DFT results

Task: estimate the PBEsol result for a (100)-oriented WTa3N4 surface (Imm2) (5.8 Å thick).
Answer: WF 4.48 eV

Q: What does LDA give for a nanosheet of Cu2STe (P4mm) (2-layer) (remark: doubtful)?
A: The WF is 4.99 eV.